Simulation summary

Mo on W's site beside O on Se's site in free-standing monolayer 2H-WSe2 was studied in HSE06 (remark: a lower bound, as the guest's own compounds aren't counted; not checked against measurements), where its formation energy when neutral (W-rich, with Mo from bcc Mo and O from O2 gas) equals -2.65 eV and its formation energy when neutral (Se-rich, with Mo from bcc Mo and O from O2 gas) equals -3.62 eV.

Within HSE06, Co atom occupying the N lattice site of a freestanding h-BN single layer (remark: depends on the cell's size; a hybrid suits the metal reservoir poorly; a lower bound, as the guest's own compounds aren't counted; not checked against measurements) is found to have a formation energy when neutral (B-rich, with Co from hcp Co) of 5.10 eV and a formation energy when neutral (N-rich, with Co from hcp Co) of 7.77 eV.

Within r²SCAN+rVV10, hafnium substituting for molybdenum next to one hydrogen adatom in free-standing monolayer 2H-MoS2 (remark: the same atoms are lower as another defect; a lower bound, as the guest's own compounds aren't counted; not checked against measurements) is found to have a formation energy when neutral (Mo-rich, with Hf from hcp Hf and H from H2 gas) of -0.20 eV and a formation energy when neutral (S-rich, with Hf from hcp Hf and H from H2 gas) of -2.98 eV.

Within r²SCAN+rVV10, the intralayer S interstitial in freestanding monolayer 2H-WS2 under 4% biaxial tensile strain (remark: the same atoms are lower as another defect; not checked against measurements) is found to have a formation energy when neutral (from α-S) of 4.67 eV, a formation energy when neutral (W-rich) of 5.87 eV and a formation energy when neutral (S-rich) of 4.67 eV.

Within rev-vdW-DF2, O2 on Se's site in free-standing monolayer 2H-MoSe2 (remark: a lower bound, as the guest's own compounds aren't counted; not checked against measurements) is found to have a formation energy when neutral (Mo-rich, with O from O2 gas) of -2.61 eV and a formation energy when neutral (Se-rich, with O from O2 gas) of -1.69 eV.

vanadium on Mo's site beside an adatom of H in free-standing monolayer 2H-MoTe2 was studied in r²SCAN+rVV10 (remark: the same atoms are lower as another defect; not checked against measurements), where its formation energy when neutral (from bcc V, H2 gas and bcc Mo) equals 0.59 eV.

Within r²SCAN+rVV10, In_Sn point defect in suspended monolayer 1T-SnS2 (remark: not checked against measurements) is found to have a formation energy when neutral (from solid In and α-Sn) of 0.87 eV.

a single-atom O adsorbate on free-standing puckered SnS monolayer was studied in rev-vdW-DF2 (remark: not checked against measurements), where its formation energy when neutral (from O2 gas) equals -0.90 eV.

Within HSE06, free-standing single layer of 1T-PtS2 with one adsorbed sulfur atom (remark: depends on the cell's size; a hybrid suits the metal reservoir poorly; not checked against measurements) is found to have a formation energy when neutral (from α-S) of 0.73 eV, a formation energy when neutral (Pt-rich) of 1.44 eV and a formation energy when neutral (S-rich) of 0.73 eV.

oxygen adatom on a single layer of SnO in vacuum, with no substrate was studied in rev-vdW-DF2 (remark: not checked against measurements), where its formation energy when neutral (from O2 gas) equals -1.05 eV, its formation energy when neutral (Sn-rich) equals 1.57 eV and its formation energy when neutral (O-rich) equals -1.05 eV.